{"formula": "hexagonal ScZr2N3", "sg": "P6_3mc", "xc": "r²SCAN", "heat of formation [eV per atom]": -2.05}
{"formula": "Bi2NiO4", "sg": "P4/ncc", "xc": "HSE06", "heat of formation [eV per atom]": -1.17}
{"formula": "tetragonal KZnGaP2", "sg": "I-4m2", "xc": "r²SCAN", "heat of formation [eV per atom]": -0.48}
{"formula": "CaZnC4", "sg": "P6/mmm", "xc": "r²SCAN+rVV10", "heat of formation [eV per atom]": -0.08}
{"formula": "cubic Ni6PtSn", "sg": "Fm-3m", "xc": "r²SCAN", "heat of formation [eV per atom]": -0.08}
{"formula": "rhombohedral Zr4ON3", "sg": "R-3m", "xc": "r²SCAN", "heat of formation [eV per atom]": -2.10}
{"formula": "cubic HfTi2Os", "sg": "Fm-3m", "xc": "r²SCAN", "heat of formation [eV per atom]": -0.22}
{"formula": "monoclinic Ti4Ta2C5", "sg": "C2/m", "xc": "r²SCAN", "heat of formation [eV per atom]": -0.96}
{"formula": "cubic Y3AsSe3", "sg": "Pm-3m", "xc": "r²SCAN", "heat of formation [eV per atom]": -2.00}
{"formula": "hexagonal AgTaW3S8", "sg": "P6_3/mmc", "xc": "r²SCAN", "heat of formation [eV per atom]": -0.88}
{"formula": "trigonal Co5Si", "sg": "P-3m1", "xc": "r²SCAN", "heat of formation [eV per atom]": -0.14}
{"formula": "trigonal GdIn3Ga8F36", "sg": "P3", "xc": "r²SCAN", "heat of formation [eV per atom]": -2.97}